r²SCAN-D4//ωB97M-V run on gas-phase reaction AlMeCl2 + H2O → AlMeCl(OH) + HCl (remark: not checked against measurements; the saddle lies below the separated products; the reactants first form a complex; the barrier from the reactants' complex may be much higher) finished: one-step activation enthalpy at 298 K relative to the separated reactants = -22.0 kJ/mol
ωB97M-V//ωB97X-D3(BJ) run on RhCl(PF₃)₂ + NH₃ → RhH(NH₂)Cl(PF₃)₂ (gas phase, oxidative addition) (remark: this method missed its lab check on activation energies) finished: enthalpy barrier at 298 K with respect to the free reactants on the singlet potential energy surface = 52.5 kJ/mol
ωB97M-V//ωB97X-D3(BJ) run on the gas-phase abstraction Ru(acac)2(CO)2 + H → Ru(CH3C(O)CHC(CH2)O)(acac)(CO)2 + H2, acac: acetylacetonate (remark: this method missed its lab check on activation energies) finished: doublet TS enthalpy relative to isolated reactants (T = 298 K) = 29.9 kJ/mol
PW6B95-D3(BJ)//ωB97X-D3(BJ) run on the gas-phase protolysis TiBr4 + HN(CH3)2 → Ti(N(CH3)2)Br3 + HBr (remark: the same calculation in ωB97M-V missed its lab check on activation energies) finished: enthalpy barrier at 298 K with respect to the free reactants on the singlet potential energy surface = 44.1 kJ/mol